| Compound | Symmetry | System | Theory | Remark | Result |
|---|---|---|---|---|---|
| wurtzite AlN | - | As on the N site ($\mathrm{As_{N}}$), q = +2, spin state 2S = 2 | HSE06 (partly with r²SCAN force constants) + T-matrix | not checked against measurements; the defect's scattering is probably a little low; a charged defect's resonance can depend on the cell's size; leaves out scattering by the defect's spin or reorientation; rough, as its electronic state depends on the k-points | lowest phonon scattering resonance frequency (sharp or broad) from phase-shift analysis 2.8 THz |
| 4H-SiC | - | Ti on the Si site next to an interstitial F atom ($\mathrm{Ti_{Si}}$–$\mathrm{F_{i}}$), 4H polytype, charge 0, spin 1/2, on the quasi-cubic site of Si, about Cs symmetry, nucleus: Ti with 1 F at 1.87 Å, 4 C at 1.99 to 2.20 Å and 3 Si at 2.53 to 2.58 Å, part of the defect and with the most spin | HSE06 | transition-metal guests' couplings missed their lab check; this charge is never the stable one; much of the isotropic part may be the PAW potential's error; the orbital term is left out, and may be large | isotropic part of the ⁴⁷Ti hyperfine tensor 29.3 MHz |
| reaction Ir(EtCp)(cod)* + O* → Ir(EtCp)* + cyclo[CH(O)CH2CH2CHCHCH2CH2CH]* on Ir(100) | - | cod: 1,5-cyclooctadiene | optB88-vdW//rev-vdW-DF2 | this method puts whole depositions too far uphill | reaction energy with each species adsorbed separately -2.81 eV |
| oxidative addition reaction MoBr$_{4}$ + CH$_{4}$ → MoH(CH$_{3}$)Br$_{4}$ in the gas phase | - | - | transition-state theory with Eckart tunneling on r²SCAN-D4//ωB97X-D3(BJ) | the same calculation in ωB97M-V missed its lab check on rates; needs a change of spin, so may be far slower; may be far slower at low pressure | log10(k$_{∞}$/cm³ molecule⁻¹ s⁻¹) at 100 °C on the singlet surface -40.8; log10(k$_{∞}$/cm³ molecule⁻¹ s⁻¹) at 200 °C on the singlet surface -34.8; log10(k$_{∞}$/cm³ molecule⁻¹ s⁻¹) at 300 °C on the singlet surface -30.9; log10(k$_{∞}$/cm³ molecule⁻¹ s⁻¹) at 400 °C on the singlet surface -28.1 |
| hydroxylated α-cristobalite SiO$_{2}$(101) (single silanols, 4.9 OH/nm²) | - | band of the O-H stretch of weakly hydrogen-bonded OH bonded to Si (one mode per cell) at the reacting site after the step O-H* + SiH2I2 → O-SiH2I* + HI, cell area 1.6 nm² | PBEsol | not checked against measurements; the product may have lower forms; rough, from few k-points | integrated IR absorption intensity per cell, summed over both in-plane polarisations 670 km/mol |
| a-In–Ga–Zn–O with cation ratio In:Ga:Zn = 3:1:1 | - | O atom (bonded to 3 In and 1 Zn; 3.51 Å from the defect) at interstitial H (charge -1; as a hydroxyl; nearest metals Ga at 2.4 Å, In at 2.5 Å, In at 2.6 Å, Ga at 2.9 Å and In at 3.1 Å) | r2SCAN | not checked against measurements; a learned potential made the glass; it may ionize in a larger cell; metals trap two of the electrons, and in HSE06 such forms are almost never as stable as charge +1; includes a lasting rearrangement of the glass; without the cell's charged background, about 0.2 eV higher per unit of positive charge; with the core hole its sign may differ | initial-state O 1s core-level shift (CLS) from the mean O binding energy in the defect-free film -0.09 eV; initial-state oxygen 1s core-electron binding energy minus that of the same atom without the defect 0.06 eV |
| InP | #216 | C_P substitutional defect at a 90° Shockley partial with In core, Burgers vector 1/6⟨112⟩, line along ⟨110⟩, glide plane (111), core structure: glide set, with the double-period reconstruction, one defect per 16.7 Å of line | HSE06 on r²SCAN geometries | not checked against measurements | thermodynamically stable defect charge state at the core, E$_{F}$ at 64% of the band gap above the VBM 1 e; equilibrium charge state q in the bulk for E$_{F}$ = E$_{VBM}$ + 64% of E$_{g}$ -1 e |
| surface reaction CF$_{3}$C(O)$_{2}$CC(CF$_{3}$)O_ads → CF$_{3}$C(O)CC(CF$_{3}$)O_ads + O_ads on single-crystal Rh(100) | - | - | optB88-vdW//rev-vdW-DF2 | not checked against measurements | reaction energy with each species adsorbed separately -0.85 eV |
| rutile GeO2 | P42/mnm | Mo on Ge's site, charge 0, spin 1, about D2h symmetry, nucleus: Mo with 6 O at 1.97 to 1.99 Å, part of the defect and with the most spin | DD-PBE0 on HSE06 geometries | not checked against measurements | ⁹⁵Mo quadrupolar coupling constant C$_{Q}$ 10.4 MHz |
| Si$_{44}$O$_{66}$ model of amorphous SiOₓ with x = 1.5 | - | reaction Si-Si + HCl → Si-Cl + H-Si of one molecule with one Si-Si bond, one bond selected for low TS energy, r = 2.38 Å, CN(attacked Si) = 3 O + 1 Si, CN(leaving Si) = 2 O + 2 Si, angles to the bond at the leaving atom 108°, 108° and 115° | r²SCAN+rVV10 | not checked against measurements; the glass is a bond-switching model | energy of the pre-reaction complex relative to the gas-phase molecule and the bare glass -0.42 eV |
| amorphous indium-zinc oxide (5:1 In:Zn) | - | O atom (bonded to 3 In and 1 Zn; to 2 In and 2 Zn without the defect; 3.41 Å from the defect) at interstitial H (charge -1; as a hydroxyl; nearest metals Zn at 2.3 Å, Zn at 2.6 Å, In at 2.7 Å, In at 2.7 Å and In at 3.0 Å) | LAK on r²SCAN geometries | such values missed their lab check; a learned potential made the glass; it may ionize in a larger cell; metals trap two of the electrons, and in HSE06 such forms are almost never as stable as charge +1; includes a lasting rearrangement of the glass | ¹⁷O C_Q 3.30 MHz |
| a-In–Ga–Zn–O with cation ratio In:Ga:Zn = 1:3:6 | - | O atom (neighbours Ga at 1.90 Å (which has 4 O), Zn at 1.97 Å (4 O), Zn at 2.02 Å (4 O), Zn at 2.09 Å (4 O); 1.88 Å from the defect) at an O vacancy (charge +2; the missing O was bonded to 1 Ga and 2 Zn; nearest metals Zn at 1.8 Å, Ga at 2.4 Å, Zn at 2.5 Å, Zn at 2.7 Å and Ga at 2.8 Å), 1 eV line broadening, absolute energy scale set by the measured peak of ZnO | LAK with a full core hole on r²SCAN geometries | not checked against measurements; a learned potential made the glass; includes a lasting rearrangement of the glass | O K-edge absorption intensity at the top of peak 1 of 3 (as a cross section) 1.26 Mb; O K-edge XAS peak cross-section (peak 2 of 3) 0.65 Mb; O K-edge XANES peak cross-section (peak 3 of 3) 0.34 Mb |